Calculated properties

[AM05] lithium calcium silver chloride (LiCa2AgCl6) (No. 146), under biaxial strain of +2% in the (0001) plane: orientationally averaged effective hole mass (harmonic average) = 3.260 mₑ, strain energy = 2.472 meV/atom, half-trace of the in-plane stress tensor (compression negative) = 0.815 GPa
[DFT (PBEsol)] TiSiC2 (No. 186): orientationally averaged effective hole mass (harmonic average) = 0.739 mₑ, modulus of rigidity (Hill average) = 76.13 GPa, polycrystalline Young's modulus (Hill) = 201.0 GPa, C11 = 342.9 GPa, C12 = 124.5 GPa
[DFT (PBEsol)] chalcopyrite CuAlS2 (No. 122), shear strain of +2.25% between the [100] and [001] directions: orientationally averaged effective hole mass (harmonic average) = 0.651 mₑ, strain energy = 1.397 meV/atom, stress in shear = 1.098 GPa; vs observed: unstrained CuAlS2 (I-42d): hole mass = 1.1 m_e (single crystal, heavy holes, topmost valence band V1, from exciton translation mass 1.0-1.3, exciton reflectivity analysis)
[DFT (LDA)] hawleyite (CdS): orientationally averaged effective hole mass (harmonic average) = 0.253 mₑ; vs observed: CdS (P63mc): hole mass = 0.8 m_e (density-of-states)
[TASK] Al4GaNP4 (Imm2): orientationally averaged effective hole mass (harmonic average) = 0.440 mₑ
[LAK] Be8CoIrAl2 (P-4m2), +1% uniaxial strain along [100], other dimensions held: orientationally averaged effective hole mass (harmonic average) = 0.295 mₑ
[DFT (PBEsol)] VCoSi (F-43m): orientationally averaged effective hole mass (harmonic average) = 0.671 mₑ, modulus of rigidity (Hill average) = 113.7 GPa, polycrystalline Young's modulus (Hill) = 289.1 GPa, C11 = 354.1 GPa, C12 = 139.2 GPa
[DFT (LDA)] C8H26Al2N4 (No. 2), at 3 GPa: orientationally averaged effective hole mass (harmonic average) = 3.008 mₑ